Simulation summary

LiTlHfF₆ (No. 149); r²SCAN+rVV10; ΔEf: -3.4 eV atom⁻¹
NbTe (P63/mmc); HSE06; lowest zone-center optical phonon frequency (negative if imaginary): 118.2 cm-1
ZrPd₂Mg (No. 194); optB86b-vdW; atomic volume: 18 Å³/atom
TiPd₆In (No. 123); optB88-vdW (remark: doubtful: it includes the strain energy of another functional's geometry); ΔEf: -0.6 eV atom⁻¹
CsKPdCl₄ (No. 47), (001) plane strained biaxially by -3%; r2SCAN; calculated energy band gap: 1.8 eV
NbNi2Cu (I4/mmm); PBEsol; ρ0λ averaged over transport directions: 15.99 10⁻¹⁶ Ω m²; ρλ perpendicular to the c-axis: 15.48 10⁻¹⁶ Ω m²; product of resistivity and electron mean free path along the c direction: 17.11 10⁻¹⁶ Ω m²; Poisson's ratio νH in the Hill approximation: 0.352; longitudinal sound speed in the polycrystalline material: 5.787 km/s; polycrystalline shear wave velocity: 2.765 km/s
AlGa₂N₃ (No. 44); PBEsol; compression modulus: 193 GPa
PdCu2 (C2/m), at 8 GPa; PBEsol; D(E) averaged from about 0.2 eV below to about 0.2 eV above EF: 0.346 states/eV per atom
In₃AlP₂Sb₂ (No. 35); PBEsol (remark: without LO-TO splitting); maximum zone-center phonon frequency (no LO-TO splitting): 365 cm-1
Cu₂GeSSe₂ (No. 36); PBEsol; atomic volume: 20 Å³/atom
Lu2SSe2 (Immm); HSE06; calculated smallest valence-to-conduction band gap at the same k-point: 2.310 eV
ordered Ta₀.₂Nb₀.₈ (No. 87); HSE06; atomic volume: 18 Å³/atom
MgSnPAs (Cc); revPBE0; atomic volume: 26 Å³/atom
Ba₃GeSn₂O₉ (No. 164); HSE06; lowest zone-center optical phonon frequency (negative if imaginary): 107.9 cm-1
Pb4CdS5 (R-3m); LDA; lowest zone-center optical phonon frequency (negative if imaginary): 36.91 cm-1
RbLiWO₄ (No. 82); r2SCAN; calculated energy band gap: 5.5 eV
SrPdCuGe₂ (No. 119), at 8 GPa; HSE06 (remark: without LO-TO splitting); maximum zone-center phonon frequency (no LO-TO splitting): 237 cm-1
SbRh₃ (No. 221), +2.4% (001) biaxial strain, out-of-plane dimension fixed; WC+SOC; D(E) averaged from about 0.2 eV below to about 0.2 eV above EF: 0.649 states/eV per atom; average vF: 2.984 10⁵ m/s
CaLaCeZn (I4/mmm); PET-OMat-S (machine-learned potential); compression modulus: 28 GPa
Ga₃AlN₂As₂ (No. 156); PET-OMat-S (machine-learned potential); atomic volume: 17 Å³/atom
W₄Nb₃ (No. 166); HSE06; calculated energy band gap: 0.0 eV
Cs₆OPo₂ (No. 164); DD-PBE0; calculated energy band gap: 2.8 eV
Y6WO12 (R-3), +3% biaxial strain in the (11-20) plane; r2SCAN (remark: without LO-TO splitting); maximum zone-center phonon frequency (no LO-TO splitting): 772 cm-1
In₃AlAsSb₃ (No. 156); PBEsol; D(E) averaged from about 0.2 eV below to about 0.2 eV above EF: 0.039 states/eV per atom; modulus of rigidity (Hill average): 22.71 GPa; VRH Young's modulus: 58.80 GPa; elastic stiffness c11: 79.96 GPa; elastic stiffness c12: 35.29 GPa; elastic stiffness c13: 25.98 GPa